Calculated properties

Calculations on the reaction O-MoCl4* + SiH4 → O-MoHCl3* + SiH3Cl (ligand swap with a co-reactant; following O-H* + MoCl5 → O-MoCl4* + HCl; the grafted Mo is bonded to one O of the surface) on α-cristobalite SiO₂(101) with single silanols (one OH per surface Si) at 4.9 per nm² (periodic surface cell, 1.63 nm²) with r²SCAN+rVV10 (remark: not checked against measurements) yield an energy of adsorption before reaction, with negative values for bound states of -0.16 eV, a reaction energy from separated reactants to separated products of 0.13 eV, a reaction energy to the adsorbed product state, referenced to the separated reactants, before desorption of -0.35 eV and a desorption energy of the gaseous product of 0.48 eV.

With DD-PBE0 on HSE06 geometries, we obtain for Fe on Ga's site in InGaZnO4 [P2/m] (Ga and Zn ordered in rows, charge +1, spin 2, about Cs symmetry, nucleus: In with 6 O at 2.13 to 2.33 Å, 3.66 Å from the atom with the most spin, mean of 2 alike) (remark: the isotropic part lacks core polarization) a Fermi contact hyperfine parameter a of ¹¹⁵In of 5.00 MHz and a ¹¹⁵In anisotropic HF coupling A_aniso (A∥ = A_iso + 2A_aniso) of 0.73 MHz.